First-principles data

According to r²SCAN with HSE06 band edges, substitutional Co on the Mg site in Zn₇MgO₈ (Cm, No. 8) (growth conditions giving the lowest defect formation energy) has an energy of defect formation with the Fermi level at the gap centre of -0.06 eV.